First-principles data

BEEF-vdW gives the (10-10) surface of Y2Pt3Cu (P63/mmc) (14.1 Å film) a density of electronic states g(E) within roughly 0.2 eV on either side of the Fermi level of 0.552 states/eV per atom.
DFT-r2SCAN gives the (100) surface of ZrCo4Ge6 (I-42m) (9.2 Å film) a density of electronic states g(E) within roughly 0.2 eV on either side of the Fermi level of 0.593 states/eV per atom.
DFT-PBEsol predicts that the (112̄0) surface of TiNbCAs (P6̄m2) (d_slab = 4.9 Å) has a density of electronic states g(E) within roughly 0.2 eV on either side of the Fermi level of 0.424 states/eV per atom.
r²SCAN+rVV10 predicts that Ti₂Co₂Cu (P4/mbm) has a density of electronic states g(E) within roughly 0.2 eV on either side of the Fermi level of 0.751 states/eV per atom.
r²SCAN+rVV10 gives the (110) surface of V₄Cr₅ (I4/mmm) (d_slab = 6.1 Å) a density of electronic states g(E) within roughly 0.2 eV on either side of the Fermi level of 1.167 states/eV per atom.
DFT-PBEsol predicts that TmPd2Si2 (I4/mmm) has a density of electronic states g(E) within roughly 0.2 eV on either side of the Fermi level of 2.148 states/eV per atom, a degree of spin polarisation around EF of -73.89 % and a largest single-site spin moment (m_max) of 1.399 Bohr magnetons.
DFT-PBEsol predicts that the (100) surface of TaNiSi (Pnma) (d_slab = 12.3 Å) has a density of electronic states g(E) within roughly 0.2 eV on either side of the Fermi level of 0.809 states/eV per atom.
DFT-PBEsol gives the (110) surface of Zr2Ti2N3 (C2/m) (9.0 Å film) a density of electronic states g(E) within roughly 0.2 eV on either side of the Fermi level of 0.578 states/eV per atom.
WC gives the (001) surface of InSn2 (I4/mmm) (7.4 Å film) (remark: doubtful) a density of electronic states g(E) within roughly 0.2 eV on either side of the Fermi level of 0.692 states/eV per atom.
DFT-PBEsol gives the (101̄0) surface of Ti₆ZnTe₂ (P6̄2m) (d_slab = 6.1 Å) a density of electronic states g(E) within roughly 0.2 eV on either side of the Fermi level of 1.768 states/eV per atom.
r²SCAN+D3(BJ) predicts that Y2Rh2In (Immm) has a density of electronic states g(E) within roughly 0.2 eV on either side of the Fermi level of 0.573 states/eV per atom.
DFT-r2SCAN predicts that a (110)-oriented film of PdNi₂Zn₃ (t ≈ 8 Å, outermost Ni atoms replaced with Cu) (remark: doubtful) has a density of electronic states g(E) within roughly 0.2 eV on either side of the Fermi level of 0.390 states/eV per atom.
optB86b-vdW predicts that a (10-10) film of CdO (about 13 Å thick, with Te for the outermost O) has a density of electronic states g(E) within roughly 0.2 eV on either side of the Fermi level of 0.116 states/eV per atom.
DFT-PBEsol gives the (110) surface of Mg3AuZn2 (P4/mmm) (9.3 Å film) (remark: doubtful) a density of electronic states g(E) within roughly 0.2 eV on either side of the Fermi level of 0.360 states/eV per atom.
v2-sregTM gives a (0001)-oriented film of Zr₃In (t ≈ 10 Å, outermost In atoms replaced with Al) a density of electronic states g(E) within roughly 0.2 eV on either side of the Fermi level of 1.472 states/eV per atom.
DFT (LDA) gives a 2D slab of MnV₂S₆ (C2/m) (1 layer thick) a density of electronic states g(E) within roughly 0.2 eV on either side of the Fermi level of 0.697 states/eV per atom and a largest single-site spin moment (m_max) of 0.000 Bohr magnetons.
DFT-PBEsol gives the (11-20) surface of Sc4Ag2CuAl (R-3m) (4.7 Å film) a density of electronic states g(E) within roughly 0.2 eV on either side of the Fermi level of 1.387 states/eV per atom.
DFT-r2SCAN predicts that Hf₅NbFe₄ (P4/mmm) (remark: doubtful) has a density of electronic states g(E) within roughly 0.2 eV on either side of the Fermi level of 0.377 states/eV per atom.
r²SCAN-L gives a (101̄0)-oriented film of Sr₂Pt₃Zn₆ (around 13 Å in thickness, indices relative to the ordered structure's axes, outermost Pt exchanged for Au) a density of electronic states g(E) within roughly 0.2 eV on either side of the Fermi level of 0.415 states/eV per atom.
rev-vdW-DF2 predicts that a 2D slab of MnCoS₂ (P4̄m2) (1 layer thick) has a density of electronic states g(E) within roughly 0.2 eV on either side of the Fermi level of 0.691 states/eV per atom.
DFT-r2SCAN predicts that the (101) surface of Zr3Pd2Al (P4/mmm) (11.7 Å film) has a density of electronic states g(E) within roughly 0.2 eV on either side of the Fermi level of 0.790 states/eV per atom.
DFT-r2SCAN predicts that the (100) surface of BaZn₂Al₅ (Immm) (d_slab = 8.5 Å) has a density of electronic states g(E) within roughly 0.2 eV on either side of the Fermi level of 0.328 states/eV per atom.
DFT (LDA) gives a (100)-oriented film of BaRuIrAs₂ (t ≈ 8 Å, outermost Ru atoms replaced with Rh) a density of electronic states g(E) within roughly 0.2 eV on either side of the Fermi level of 0.561 states/eV per atom.
DFT-HSE06 predicts that the (100) surface of La₅IrGa₂ (Pbam) (d_slab = 19.8 Å) has a density of electronic states g(E) within roughly 0.2 eV on either side of the Fermi level of 0.758 states/eV per atom.
HSE12s predicts that V₅Cr₄Zn (P4/mmm) has a density of electronic states g(E) within roughly 0.2 eV on either side of the Fermi level of 0.616 states/eV per atom.
r²SCAN+rVV10 gives a 2D slab of RhMn₃Te₈ (R3̄m) (2 monolayers) a density of electronic states g(E) within roughly 0.2 eV on either side of the Fermi level of 0.354 states/eV per atom, a degree of spin polarisation around EF of 45.98 % and a largest single-site spin moment (m_max) of 3.571 Bohr magnetons.
DFT-r2SCAN predicts that Co₂Pd (P6̄2m) has a density of electronic states g(E) within roughly 0.2 eV on either side of the Fermi level of 0.667 states/eV per atom, a degree of spin polarisation around EF of -62.44 % and a largest single-site spin moment (m_max) of 2.074 Bohr magnetons.
DFT-r2SCAN gives the (112̄0) surface of PbMn₂O₆ (P3̄1m) (d_slab = 7.4 Å) (remark: not the ground state) a density of electronic states g(E) within roughly 0.2 eV on either side of the Fermi level of 0.163 states/eV per atom, a degree of spin polarisation around EF of 99.58 % and a largest single-site spin moment (m_max) of 2.566 Bohr magnetons.
DFT-r2SCAN predicts that the (101) surface of Rh₄CuAl₅ (P4/mmm) (d_slab = 11.6 Å) has a density of electronic states g(E) within roughly 0.2 eV on either side of the Fermi level of 0.386 states/eV per atom.
DFT (LDA) gives TiHfTaSe₆ (Cm) a density of electronic states g(E) within roughly 0.2 eV on either side of the Fermi level of 0.435 states/eV per atom.
DFT-r2SCAN gives the (001) surface of LaPdIn₂ (Cmcm) (d_slab = 14.9 Å) a density of electronic states g(E) within roughly 0.2 eV on either side of the Fermi level of 0.545 states/eV per atom.
DFT-PBEsol predicts that the (112̄0) surface of PdNiIn₃ (P3̄m1) (d_slab = 6.7 Å) (remark: doubtful) has a density of electronic states g(E) within roughly 0.2 eV on either side of the Fermi level of 0.478 states/eV per atom.